{"compound": "Mg₄RhPd₂Au", "space_group": "R3̄m, rhombohedral", "system": "+2% uniaxial deformation along [0001], cell otherwise fixed", "method": "DFT-HSE06", "density of states within about 0.2 eV of the Fermi level [states/eV per atom]": 0.369, "energy relative to the unstrained cell [meV/atom]": 3.626, "uniaxial stress, positive in tension [GPa]": 3.470}